Simulation summary

Task: estimate the r2SCAN result for BaNiPu2S4 (Cmcm).
Answer: zz component of the Ba electric-field-gradient tensor in its principal axis system -5.47 ×10²¹ V/m², quadrupole asymmetry parameter for barium 0.81, absolute value of the nuclear quadrupole coupling constant of barium 31.2 MHz, frequency of the uppermost Ba NQR line 17.2 MHz, zz component of the Ni electric-field-gradient tensor in its principal axis system -2.05 ×10²¹ V/m² and quadrupole asymmetry parameter for nickel 0.96